Crystal & Space group & System & Functional & Remark & Result \\
\hline
HfO2 (hafnia) & P42/nmc & N_O defect, using elemental reference phases for the atomic chemical potentials & HSE & not checked against measurements & defect formation energy E^f for a mid-gap Fermi level 4.26 eV; most stable charge state with the Fermi level at midgap -1 e; formation energy (charge +4, Fermi level at VBM) -3.44 eV; formation energy (charge +3, Fermi level at VBM) -1.48 eV; formation energy (charge +1, Fermi level at VBM) 2.70 eV; formation energy (charge -1, Fermi level at VBM) 7.42 eV \\
wurtzite BeO & P63mc & Ni on Be's site, with the pure elements as reservoirs & r2SCAN with HSE06 band edges & not checked against measurements & defect formation energy E^f for a mid-gap Fermi level 5.40 eV; most stable charge state with the Fermi level at midgap 0.00 e \\
zinc-blende AlP & F-43m & interstitial Mg, with the pure elements as reservoirs & HSE & a lower state may be missing; not checked against measurements & defect formation energy E^f for a mid-gap Fermi level 1.05 eV; most stable charge state with the Fermi level at midgap 2 e; formation energy (charge +2, Fermi level at VBM) -1.24 eV \\
ScAl7N8 & Cm & W on Sc's site, an ordered alloy, with the pure elements as reservoirs & r2SCAN with HSE06 band edges & not checked against measurements & defect formation energy E^f for a mid-gap Fermi level 4.79 eV; most stable charge state with the Fermi level at midgap 1 e \\